When the nearest metal to an H on metal at an O vacancy holding one H (charge +1) in amorphous InGaZnO4 (cooled at 3 K/ps) is calculated with HSE06 ΔSCF on r2SCAN geometries (remark: not checked against measurements; a learned potential made the glass; some sites include a lasting rearrangement of the glass), the 1σ scatter in ΔE_B(In 3d) over 5 sites where the atom is In is 0.44 eV and the 1σ scatter in ΔE_B(Zn 2p) over 7 sites where the atom is Zn is 0.32 eV.